Calculated properties

We ran LDA on Ba2PPd3 in No. 25 (remark: doubtful: it includes the strain energy of another functional's geometry) and found that its E_form is -0.66 eV atom⁻¹.
When Mn3RhAs in P-4m2 is calculated with PBEsol, the E_form is 0.44 eV atom⁻¹.
We ran HSE06 on CSi7 in No. 146 and found that its DOS near EF (about ±0.2 eV) is 0.048 states/eV per atom.
We ran PBEsol on ordered RbSrAs0.5Sb0.5 in No. 99 and found that its CBM effective mass is 0.21 m0.
We ran OFR2 on MgAg3 in Pmmm and found that its DOS near EF (about ±0.2 eV) is 0.290 states/eV per atom and its mean carrier speed at the Fermi energy is 10.88 10⁵ m/s.
We ran r²SCAN on Ru2WZn in No. 123 and found that its ρ0λ within the basal plane is 9.478 10⁻¹⁶ Ω m² and its ρ0 × λ (∥ c) is 57.50 10⁻¹⁶ Ω m².
When AgTi in No. 123 is calculated with PBEsol, the minimum optical phonon frequency ω_min at the Γ point (imaginary modes negative) is 164.5 1/cm.
We ran r²SCAN on CoMn2Zn in No. 99 (remark: without LO-TO splitting) and found that its highest Γ-point phonon frequency is 255 1/cm.